According to r2SCAN with HSE06 band edges, Al on Si's site in Ba2Si5N8 in Pmn21 (site 4b at 0.25 0.66 0.19) has an E(-1/0) - E_VBM of 1.00 eV and an E_CBM - E(-1/0) of 3.13 eV.
At the r2SCAN+rVV10 with HSE06 band edges level, In vacancy in Ag2InGaTe4 in I-4 (remark: further charges may be stable) shows an E(-1/0) - E_VBM of 0.18 eV, an E_CBM - E(-1/0) of 0.95 eV, an E(-2/-1) - E_VBM of 0.49 eV, an E_CBM - E(-2/-1) of 0.64 eV, an E(-3/-2) - E_VBM of 0.63 eV and an E_CBM - E(-3/-2) of 0.50 eV.
At the r2SCAN+rVV10 with HSE06 band edges level, O_{P} in In4AsP3 in P-43m shows an E(0/+1) - E_VBM of 0.97 eV, an E_CBM - E(0/+1) of 0.17 eV, an E(-1/0) - E_VBM of 1.06 eV and an E_CBM - E(-1/0) of 0.08 eV.
According to r2SCAN, the Sn_{Si}–Te_{Si} center in silicon has an E(+1/+2) - E_VBM of 0.44 eV and an E(0/+1) - E_VBM of 0.70 eV.